Calculated properties

PBE0-1/3 gives mercury indium selenide (HgInSe) in P-6m2, no. 187 a theoretical band gap of 1.61 eV.
DFT-HSE06 predicts that wurtzite CdS in P63mc (+1.5% biaxial strain in the (0001) plane) has a theoretical band gap of 2.16 eV. Measurements on unstrained CdS (wurtzite, P63mc) find a band gap of 2.5 eV.
HISS predicts that AlTi2N MAX phase (uniaxially strained by +1% along [1-100]) has a theoretical band gap of 0.00 eV. Experiment gives unstrained AlTi2N (MAX phase, P63/mmc) a band gap of 0 eV (a metal, no gap).
B3PW91 gives B5N3PAs in Imm2, no. 44 ((100)-plane biaxial strain: +4.5%, cell clamped out of plane) a theoretical band gap of 1.59 eV.
DD-r2SCANH predicts that barium magnesium arsenide (Ba2MgAs2) in Cmc21, no. 36 has a theoretical band gap of 1.78 eV.
RS-DDH predicts that barium titanium oxide (Ba3Ti2O7) in I4/mmm, no. 139 has a theoretical band gap of 3.74 eV.
DFT-HSE06 predicts that CuAg2AsS4 in I-42m, no. 121 has a theoretical band gap of 1.29 eV.
DD-r2SCANH gives Zn2Cd2Mg2Se5S in C2, no. 5 a theoretical band gap of 2.96 eV.
TPSSh predicts that ordered ZnCl1.5Br0.5 in Pmm2, no. 25 has a theoretical band gap of 4.14 eV.
rev-vdW-DF2 predicts that zinc scandium indium nitride (ZnSc2InN) in P4/mmm, no. 123 (with the lattice vectors of MgSc2InN) has a theoretical band gap of 0.00 eV.
DFT-HSE06 gives intermetallic CuRh2Al in Fm-3m, no. 225 a theoretical band gap of 0.00 eV.
rVV10 predicts that vanadium disulfide in R-3m, no. 166 (with the lattice vectors of NbS2) has a theoretical band gap of 0.00 eV.